Computed values

Within rev-vdW-DF2, trigonal Sn<sub>2</sub>In<sub>2</sub>Te<sub>5</sub> in P-3m1, no. 164 (0% unlike-species pairs, P-3m1 ordering) is found to have an E<sub>form</sub> of -0.27 eV per atom.